unpassivated NiO(100) surface, reaction NiCl2(py)* + pyridine(g) → NiCl2(py)2* (py = pyridine) at a top Ni atom (originally bonded to 5 O), 1.38 nm² surface cell; r²SCAN+rVV10 (remark: not checked against measurements); reaction energy of the ligand's uptake: -0.71 eV
bare α-Fe2O3(01-12), reaction Fe(hfac)* + Hhfac(g) → Fe(hfac)2* + H* (on O) at a top Fe atom (originally bonded to 5 O), 1.35 nm² cell; rev-vdW-DF2//r²SCAN+rVV10 (remark: not checked against measurements; a state may be metastable; crowded by its periodic images); reaction energy of the ligand's uptake: -0.51 eV
CuCl (110) surface, reaction Cu* + Cl* + HBr(g) → CuBr* + HCl(g) at a top Cu atom (originally bonded to 3 Cl), 1.60 nm² surface cell; HSE06-D3(BJ)//r²SCAN+rVV10 (remark: not checked against measurements; the whole slab distorted, so it may not be the real surface); reaction energy of the ligand's uptake: -0.29 eV
InF₃ (011̄2) surface, reaction In(OH)2* + F* + H2O(g) → In(OH)3* + HF(g) at a top In atom (originally bonded to 6 F), 1.17 nm² surface cell; ωB97M-V//r²SCAN+rVV10 (remark: not checked against measurements); reaction energy of the ligand's uptake: 0.10 eV
surface-fluorinated rutile-type SnO₂(110) with an areal F density of 9.3 nm⁻², reaction Sn* + F* + C2H6(g) → Sn(C2H5)* + HF(g) at a top Sn atom (originally bonded to 5 O and 1 F), 1.29 nm² surface cell; r²SCAN+rVV10 (remark: not checked against measurements; a state may be metastable; sensitive to the slab's thickness); reaction energy of the ligand's uptake: 0.46 eV
LaCl₃ (101̄0) surface, reaction La(dmae)2* + Cl* + Hdmae(g) → La(dmae)3* + HCl(g) (dmae = 2-dimethylaminoethoxide) at a top La atom (originally bonded to 8 Cl), 1.96 nm² surface cell; ωB97M-V//r²SCAN+rVV10 (remark: not checked against measurements); reaction energy of the ligand's uptake: 0.38 eV
ScF3(100) at its sixfold site, reaction Sc* + F* + Si(CH3)3(OCH3)(g) → Sc(OCH3)* + SiF(CH3)3(g) at a top Sc atom (originally bonded to 6 F), 1.62 nm² cell; HSE06-D3(BJ)//r²SCAN+rVV10 (remark: not checked against measurements); reaction energy of the ligand's uptake: -0.10 eV
amorphous SiO₂ with 1.4 free OH groups per square nanometre, reaction Si(hfac)2* + Hhfac(g) → Si(hfac)3* + H* (on O) at a top Si atom (originally bonded to 4 O), 1.45 nm² surface cell; RPBE//r²SCAN+rVV10 (remark: not checked against measurements; a state is an ion pair, not a neutral adsorbed molecule; a state may be metastable; another Si also takes a fifth neighbour, which the equation doesn't show; crowded by its periodic images; one patch of a glass that a learned potential made; the site is in a strained three-membered ring; the surface is metastable, as it has a lower form); reaction energy of the ligand's uptake: 0.74 eV
amorphous AlF3, reaction Al* + pyridine(g) → Al(py)* (py = pyridine) at a top Al atom (originally bonded to 5 F), 1.39 nm² cell; rev-vdW-DF2//r²SCAN+rVV10 (remark: not checked against measurements; one site of one small amorphous model); reaction energy of the ligand's uptake: -1.22 eV
β-ZrF₄(100) with one additional formula unit of ZrF₄, reaction Zr(acnac)2* + F* + Hacnac(g) → Zr(acnac)3* + HF(g) (acnac = 4-iminopent-2-en-2-olate) at the added Zr atom (originally bonded to 6 F), 1.54 nm² surface cell; RPBE//r²SCAN+rVV10 (remark: not checked against measurements; a state may be metastable); reaction energy of the ligand's uptake: 1.16 eV
fluorinated monoclinic ZrO2(-111), with 18.0 F per nm², reaction ZrI2* + F* + HI(g) → ZrI3* + HF(g) at a top Zr atom (originally bonded to 6 F; already out on the surface, 6.4 Å from its lattice site), in a rebuilt form of the surface, 1.33 nm² cell; ωB97M-V//r²SCAN+rVV10 (remark: not checked against measurements; a state may be metastable; the surface has many rebuilt forms, and lower ones may exist; the surface is metastable, as it has a lower form); reaction energy of the ligand's uptake: 0.40 eV
clean (010) facet of β-Ga₂O₃, reaction GaCl3(N2H4)* + N2H4(g) → GaCl3(N2H4)2* at a top Ga atom (originally bonded to 3 O), 1.37 nm² surface cell; r²SCAN+rVV10 (remark: not checked against measurements; a state may be metastable; the surface is metastable, as it has a lower form); reaction energy of the ligand's uptake: -1.32 eV
YF3(010) with one added YF3 unit, reaction YCl* + F* + SiCl4(g) → YCl2* + SiFCl3(g) at the added Y atom (originally bonded to 6 F), 1.66 nm² cell; r²SCAN+rVV10 (remark: not checked against measurements); reaction energy of the ligand's uptake: -0.21 eV
(011̄2) GaF₃ with one additional GaF₃ unit, reaction GaI2* + F* + SiI4(g) → GaI3* + SiFI3(g) at the added Ga atom (originally bonded to 6 F), 2.01 nm² surface cell; ωB97M-V//r²SCAN+rVV10 (remark: not checked against measurements; a state may be metastable); reaction energy of the ligand's uptake: -0.53 eV
HfF4(-111), reaction Hf(CH3)2* + F* + CH4(g) → Hf(CH3)3* + HF(g) at a top Hf atom (originally bonded to 6 F), 1.78 nm² cell; ωB97M-V//r²SCAN+rVV10 (remark: not checked against measurements); reaction energy of the ligand's uptake: 3.11 eV
(0001) surface of fluorinated α-Al₂O₃, 15.3 F atoms/nm², reaction Al(acnac)2* + F* + Hacnac(g) → Al(acnac)3* + HF(g) (acnac = 4-iminopent-2-en-2-olate) at a top Al atom (originally bonded to 3 O and 3 F), 1.37 nm² surface cell; r²SCAN+rVV10 (remark: not checked against measurements; a state may be metastable; crowded by its periodic images); reaction energy of the ligand's uptake: 0.92 eV